1. H at an interstitial site in amorphous Sn-Zn oxide (Sn:Zn = 1:1 at. ratio), charge -1, as a hydroxyl whose O is bonded to Zn at 2.04 Å, Zn at 2.05 Å, Sn at 2.25 Å, with the next O 1.52 Å from H: DFT-r2SCAN (remark: a learned potential made the glass; this method's wavenumbers just missed their lab check) harmonic vibrational frequency of the O-H stretch 2638 cm^-1, R_O-H 1.018 Å, net charge on H by Bader partitioning 0.62 e
2. H interstitial in 3:1:2 (In:W:Zn) amorphous In-W-Zn oxide, charge +1, as a hydroxyl whose O is bonded to In at 2.22 Å, In at 2.32 Å, W at 2.32 Å, with the next O 2.11 Å from H: DFT-r2SCAN (remark: a learned potential made the glass; this method's wavenumbers just missed their lab check) harmonic vibrational frequency of the O-H stretch 3706 cm^-1, R_O-H 0.968 Å, net charge on H by Bader partitioning 0.60 e